DFT results

| Crystal | Symmetry | Theory | Remark | Density of states within about 0.4 eV of the Fermi level [states/eV per atom] | Shear modulus (Hill average) [GPa] | Young's modulus (Hill average) [GPa] | Elastic constant C11 [GPa] | Elastic constant C12 [GPa] | Elastic constant C13 [GPa] |
|---|---|---|---|---|---|---|---|---|---|
| orthorhombic Cd1 Co2 Si1 | Cmmm | DFT (PBEsol) | doubtful: it relaxed to a cell whose proportions differ from the given one's by over 8% | 0.694 | 88.88 | 228.9 | 327.9 | 112.3 | 121.9 |